fcc Fe (space group Fm-3m) | PBE (remark: not the ground state) | elastic stiffness constant C$_{12}$ 148.8 GPa | elastic stiffness constant C$_{44}$ 181.1 GPa | largest atomic spin magnetic moment 1.030 Bohr magnetons [expt.: C12 122 GPa (fcc, 1428 K), C44 77 GPa (γ (fcc), single crystal, 1428 K, adiabatic, approximate), ordered moment 0.7 μB (γ, for Fe, neutron diffraction)]